crystal & space group & case & method & remark & result & observed \\
\hline
(100)-oriented MnPt2Cu6 surface & C2/m, #12 & 21.0-Å-thick slab & DFT (LDA) & not the ground state & electronic density of states near the Fermi level (within about 0.2 eV) 0.415 states/eV per atom; spin polarization around the Fermi energy -6.35 %; maximum atom-resolved spin moment 3.478 Bohr magnetons & - \\
BaRh2Sb & R-3m, #166 & - & DFT (r2SCAN) & - & electronic density of states near the Fermi level (within about 0.4 eV) 0.471 states/eV per atom & - \\
Ta4N5 & I4/m, #87 & P atom occupying a N lattice site (4-fold site), on 1 of 20 sublattice sites & DFT-PBEsol & - & ΔE_sub 3.54 eV & - \\
chalcopyrite-type ZnSiP2 & - & Hf atom occupying a Zn lattice site, on 1 of 8 sublattice sites & DFT-PBEsol & - & calculated largest energy gap near the Fermi level 0.943 eV; calculated HOMO-LUMO gap 0.000 eV & undoped ZnSiP2 (chalcopyrite, I-42d): band gap 2.17 eV \\
MnPdO4 & P21/c, #14 & neutral O vacancy defect (next to 2 Mn and 1 Pd), 36-atom supercell & DFT (r2SCAN) & - & net spin magnetisation per cell 0.000 Bohr magnetons; maximum atom-resolved spin moment 2.973 Bohr magnetons & - \\
MgCdHgS3 & Imm2 & - & r²SCAN+rVV10+SOC & doubtful: it includes the strain energy of another functional's geometry & ΔHf -0.93 eV atom⁻¹ & - \\
Sc3GeN2 & P63/mmc & neutral N interstitial, 36-atom cell, from the pure elements & r²SCAN+SOC & doubtful: it includes the strain energy of another functional's geometry & defect formation enthalpy ΔHf -0.05 eV & - \\
Ba3SiI2 & Fddd, #70 & As atom occupying a Si lattice site, on 1 of 4 sublattice sites & vdW-DF-C09 & - & calculated largest energy gap near the Fermi level 0.498 eV; calculated HOMO-LUMO gap 0.000 eV & - \\
Ca2Ti3PbO10 & P-1 & - & DFT (r2SCAN) & - & V/N 13.2 Å³ per atom & - \\
B2 ScIr & - & neutral Sc-on-Ir antisite, iridium-rich, 32 atoms/cell & DFT (LDA) & doubtful: it includes the strain energy of another functional's geometry & defect formation enthalpy ΔHf 3.96 eV & - \\
TiNb4 & C2/m, #12 & - & hybrid DFT (HSE06) & doubtful: it includes the strain energy of another functional's geometry & ΔHf 0.02 eV atom⁻¹ & - \\
Ga2PAs & Pmc21, #26 & neutral P vacancy defect (site 1 of 2), pure-element reservoirs, 32-atom supercell & N12 & doubtful: it includes the strain energy of another functional's geometry & defect formation enthalpy ΔHf 3.31 eV & - \\
Rh2Cu5 & P-1 & Zn substituting for Cu (next to 8 Cu and 4 Rh), 1 in 20 & DFT-PBEsol & - & electronic density of states near the Fermi level (within about 0.4 eV) 0.938 states/eV per atom & - \\
GaAl3As2Sb2 & R3m & Sn substituting for As (next to 4 Al), 1 in 8 & hybrid DFT (HSE06) & - & calculated largest energy gap near the Fermi level 0.301 eV; calculated HOMO-LUMO gap 0.000 eV & - \\
Cu2Au6In & Immm, #71 & - & DFT (LDA) & doubtful: it includes the strain energy of another functional's geometry & ΔH_mix relative to Cu8In (I4/mmm) and Au8In (I4/mmm) -9.440 meV per atom & - \\
Hg7Se2Te5 & Cm & neutral Hg-on-Te antisite (site 4 of 5), 42-atom cell, from the pure elements & DFT (LDA) & doubtful: it includes the strain energy of another functional's geometry & defect formation enthalpy ΔHf 2.90 eV & - \\
chalcopyrite CdSnAs2 & - & Te atom occupying a Sn lattice site, on 1 of 8 sublattice sites & DFT-PBEsol & - & ΔE_sub 1.81 eV & - \\
Ga3AlSeTe5 & Cm, #8 & S atom occupying a Se lattice site, on 1 of 5 sublattice sites & hybrid DFT (HSE06) & - & calculated largest energy gap near the Fermi level 1.273 eV; calculated HOMO-LUMO gap 1.273 eV & - \\
ZrTaS2Te2 & P3m1, #156 & neutral Te vacancy defect (next to 3 Ta), pure-element reservoirs, 24-atom supercell & optB88-vdW & doubtful: it includes the strain energy of another functional's geometry & defect formation enthalpy ΔHf 1.68 eV & - \\
infinite-layer CaCuO2 & - & Ta atom occupying a Cu lattice site, on 1 of 8 sublattice sites & hybrid DFT (HSE06) & doubtful: it includes the strain energy of another functional's geometry & ΔE_sub -4.15 eV & - \\
9R-BaGeO3 & - & - & DFT (LDA) & - & calculated E_gap 1.86 eV & - \\
Zr2Mo3Ge4 & P21/c & (100) surface, 12.8 Å film & DFT-PBEsol & - & vacuum work function 4.51 eV & - \\
Ru2Co11NiZn2 & I4/mmm, #139 & - & DFT-PBEsol & - & ΔHf 0.09 eV atom⁻¹ & - \\
(100)-oriented Sr2In3 surface & Fdd2, #43 & 11.3-Å-thick slab & SOGGA & - & vacuum work function 3.04 eV & - \\